hydrogenated amorphous carbon (a-C:H) with 36% H (modelled as C96H54), one Kr atom, at one cell's bottleneck, in a ring of 24 C atoms, centred 1.75 Å from the nearest atom of the undisturbed glass, closest contact Kr to H 2.17 Å / PBE0-D3(BJ) on r2SCAN+rVV10 geometries (remark: not checked against measurements; the glass is a bond-switching model) / barrier to permeation (highest point of the easiest path through the glass, relative to the free gas): 2.11 eV / barrier to diffusion (highest point of the easiest path through the glass, relative to the lowest site): 2.36 eV
Sn at the Σ9 (221)[1-10] symmetric tilt grain boundary in bcc Mo, one solute atom per 0.89 nm² / r2SCAN (remark: not checked against measurements) / free-surface segregation energy from a substitutional site in bulk Mo (negative if bound) (solute left where the cleavage finds it): -2.36 eV
underdense amorphous InGaZnO₄ of density 5.53 g/cm³, In atom (neighbours O at 2.11, 2.15, 2.18, 2.21, 2.21 and 2.24 Å; nearest metal Ga at 2.94 Å; 4.65 Å from the defect) at an O vacancy (charge +1; the missing O was bonded to 2 Ga and 3 Zn; nearest metals Ga at 1.6 Å, Zn at 2.3 Å, Zn at 2.4 Å, Ga at 2.4 Å and Zn at 2.4 Å) / LAK on r2SCAN geometries (remark: a learned potential made the glass; this form is never the stable one in HSE06) / net s spin on the atom (in its PAW sphere): 0.003 electrons / net p spin on the atom (in its PAW sphere): 0.001 electrons / net d spin on the atom (in its PAW sphere): 0.001 electrons
Cu_Ru in Ru(101̄0) (site depth 3.0 Å) / BEEF-vdW on rescaled rev-vdW-DF2 geometries (remark: the same calculation in rev-vdW-DF2 missed its lab check on pure metals) / substitution energy (Cu taken from solid Cu, Ru returned to solid Ru): 0.93 eV / segregation energy (from the like site 4.6 Å deep, negative if this site is favored): 0.12 eV
gaseous InH2(NMe2), name: (dimethylamido)dihydridoindium / r2SCAN-D4//ωB97X-D3(BJ) (remark: not checked against measurements) / vertical ionization energy: 7.70 eV / adiabatic ionization energy: 7.21 eV / adiabatic electron affinity: 0.57 eV / anion vertical detachment energy: 1.19 eV
cubic GaAs, O-for-As substitution (O_As), charge state +1, free-carrier scattering neglected, defect concentration 1 × 10²⁰ cm⁻³ / PBEsol (partly with r2SCAN force constants) + T-matrix and Boltzmann transport (remark: the same calculation in r2SCAN missed its lab check on dopants that give free carriers; the defect's scattering is probably a little low) / lattice thermal conductivity at 300 K (free paths limited by boundaries to 20 nm): 4.57 W/(m K) / lattice thermal conductivity at 300 K (free paths limited by boundaries to 100 nm): 8.02 W/(m K) / lattice thermal conductivity at 300 K (free paths limited by boundaries to 1000 nm): 12.3 W/(m K)
methylated amorphous SiO2 (a model of SiOCH), with 2.8 Si-CH3 and 1.4 OH per nm², reaction O-H* + Ru(cymene)(chd) → O-Ru(chd)(cymene·H)* (Ru(cymene)(chd) = (1,3-cyclohexadiene)(p-cymene)ruthenium) at a full inhibitor layer of bis(dimethylamino)dimethylsilane (bound by SiMe2(NMe2)2 + H* → SiC4H12N* + C2H7N; 0.7 per nm²), 1.45 nm² cell, gas at 10 Pa / transition-state theory on HSE06-D3(BJ)//r2SCAN+rVV10 (remark: not checked against measurements; an unconfirmed saddle; one patch of a glass that a learned potential made; the product can fall back, so it assumes a further step that takes 1 s; the slab may have a lower form; with estimated vibrations) / log10 of the net rate per site in s⁻¹, ignoring competing reactions (150 °C): -22.0 / log10 of the net rate per site in s⁻¹, ignoring competing reactions (250 °C): -20.9 / log10 of the net rate per site in s⁻¹, ignoring competing reactions (350 °C): -20.2
aqueous cleavage of the Si-H bond of Si(OSiH3)(SiH3)(OH)-H (a cluster model of silicon with oxygen) by OH⁻, associative attack at 1 molar etchant, with 3 more water molecules included explicitly / ωB97M-V/C-PCM//B3LYP-D4 (remark: this method missed its lab check) / Gibbs energy barrier at 25 °C (largest rise from the reactants or any minimum reached first): 40.0 kJ/mol / log10 of the Eyring rate per bond in s⁻¹ (25 °C, 1 mol/L of etchant): 5.8